Computed values

hydroxylated α-Al2O3(0001) (15.3 bridging OH/nm²), band of the bend of OH bonded to two Al (the highest in wavenumber of 4 such; 6 modes per cell) at the reacting site before the step O-H* + O-MoF5* → (O)2MoF4* + HF (earlier: MoF6 binds at O-H and loses F as HF), 1.4 nm² surface cell by r2SCAN+rVV10 (remark: such values missed their lab check in r2SCAN+rVV10) -> harmonic vibrational frequency (intensity-weighted average) 949 cm^-1, harmonic frequency with H replaced by D 723 cm^-1
low-cristobalite SiO2(101) (single-silanol coverage: 4.9 nm⁻²), gain peak (mostly the O-H stretch of hydrogen-bonded OH bonded to Si; the higher in wavenumber of 2 such) in the infrared difference spectrum (after less before, reacting groups only, field normal to the surface, 20 cm-1 line width) of the step O-SiH3* + H2O → O-SiH2(OH)* + H2 (earlier: SiH3(NiPr2) binds at O-H and loses NiPr2 as HNiPr2), 1.6 nm² surface cell by r2SCAN+rVV10 (remark: such values missed their lab check in r2SCAN+rVV10; the product may have lower forms) -> harmonic vibrational frequency 3600 cm^-1
4H-silicon carbide (No. 186), S-H pair (S_{C}–H_{i}), 4H polytype, charge +1, Cs symmetry, local vibrational mode: the 2nd highest of 3 by HSE06 at r2SCAN's lattice -> harmonic frequency 1444 cm^-1
Si(100)-(2×1):H with one H bonded to each Si of every dimer, band of the bend of SiH bonded to three Si (2 modes per cell) at the reacting site before the step Si-H* + Hf(NEtMe)4 → Si-NEtMe* + HfH(NEtMe)3, 1.2 nm² surface cell by r2SCAN+rVV10 -> harmonic vibrational frequency (intensity-weighted average) 619 cm^-1, harmonic frequency with H replaced by D 458 cm^-1
β-Si3N4(0001) with 6.0 NH2/nm² and 6.0 NH/nm², band of the antisymmetric N-H stretch of NH2 bonded to Si (2 modes per cell) at the reacting site after the step N-H* + Hf(NEtMe)4 → N-Hf(NEtMe)3* + HNEtMe, 1.5 nm² surface cell by r2SCAN+rVV10 (remark: such values missed their lab check in r2SCAN+rVV10; the product may have lower forms) -> harmonic vibrational frequency (intensity-weighted average) 3584 cm^-1, anharmonic wavenumber ν̃_anh (Morse approximation) 3425 cm^-1, harmonic frequency with H replaced by D 2641 cm^-1
hydroxylated monoclinic HfO2(-111), with 2.3 terminal OH and 2.3 bridging OH per nm², band of the antisymmetric Hf-O stretch of O bonded to three Hf (mixed with the antisymmetric Hf-O stretch of O bonded to two Hf; one mode per cell) at the reacting site after the step O-H* + O-HfCl3* → (O)2HfCl2* + HCl (earlier: HfCl4 binds at O-H and loses Cl as HCl), 1.3 nm² cell by rev-vdW-DF2 (remark: such values missed their lab check in r2SCAN+rVV10; the product may have lower forms; less sure, as it couples to atoms that were held) -> harmonic vibrational frequency 693 cm^-1
otherwise H-covered Ge(110), band of the As-H stretch of AsH2 bonded to Ge (2 modes per cell) at the reacting site after the step AsH3(g) → AsH2* + H* (at two bonded surface atoms (bare Ge and bare Ge)), 1.4 nm² cell by PBEsol (remark: the product may have lower forms) -> harmonic vibrational frequency (intensity-weighted average) 2105 cm^-1
clean Si0.5Ge0.5(001)-2×1, band of the Si-H stretch of SiH3 bonded to Si (one mode per cell) at the reacting site after the step SiH4(g) → SiH3* + H* (at the two atoms of one dimer (bare Si and bare Si)), 2.5 nm² cell by PBEsol (remark: the product may have lower forms) -> harmonic vibrational frequency 2144 cm^-1
hexagonal gallium(III) nitride, Ge-H pair (Ge_{Ga}–H_{i}), charge 0, Cs symmetry, local vibrational mode: the 3rd highest of 3 by PBEsol at r2SCAN's lattice -> harmonic frequency 1212 cm^-1
bare (0001)-oriented Ru, band of the rock of CH3 bonded to N (mixed with the antisymmetric deformation of CH3 bonded to N; the highest in wavenumber of 4 such; 4 modes per cell) at the reacting site after the step Hf(NMe2)4 → Hf(NMe2)3* + NMe2*, 1.0 nm² surface cell by PBEsol (remark: such values missed their lab check in r2SCAN+rVV10; the product may have lower forms) -> harmonic vibrational frequency (intensity-weighted average) 1218 cm^-1